Computed values

Crystal & Case & Method & Remark & Transition level above valence band of bixbyite In2O3 (+1/0) [eV] \\
\hline
N_O-H complex near the amorphous Al$_{2}$O$_{3}$/bixbyite In$_{2}$O$_{3}$(001) interface & in the bixbyite In$_{2}$O$_{3}$ region, d = 0.1 Å from interface 1 & DFT-HSE06 & one site in one model; a metastable level; the passivant doesn't stay bonded at the defect; this method missed its lab check & 0.72 \\